r2SCAN molecular dynamics gives one impact of a neutral 14.3 eV Xe atom on bare Pt(111) (incident at 45° from the normal, on a line that passes 1.84 Å from Pt at the top and 1.91 Å from Pt at the top, slab at 0 K, depths below the host's highest atom, negative above it) (remark: one trajectory, not a mean) a distance from the projectile to the nearest atom at 1.3 fs of 4.45 Å, a distance from the projectile to the nearest atom at 16.5 fs of 3.98 Å, a distance from the projectile to the nearest atom at 30.6 fs of 3.60 Å, a distance from the projectile to the nearest atom at 44.8 fs of 3.11 Å, a distance from the projectile to the nearest atom at 59 fs of 2.62 Å and a distance from the projectile to the nearest atom at 73.8 fs of 2.25 Å.
r2SCAN molecular dynamics predicts that one impact of a neutral 15 eV Ar atom on adsorbate-free W(110) (θ = 0° from the surface normal, impact parameter b = 0.87 Å (W, top layer) and 0.84 Å (W, depth 2.1 Å), T_slab = 0 K, depth = 0 at the topmost host atom, negative above) (remark: one trajectory, not a mean) has a distance from the projectile to the nearest atom at 1.3 fs of 4.28 Å, a distance from the projectile to the nearest atom at 8.9 fs of 3.65 Å, a distance from the projectile to the nearest atom at 16.6 fs of 3.02 Å, a distance from the projectile to the nearest atom at 24.4 fs of 2.40 Å, a distance from the projectile to the nearest atom at 32.9 fs of 1.84 Å and a distance from the projectile to the nearest atom at 37 fs of 1.72 Å.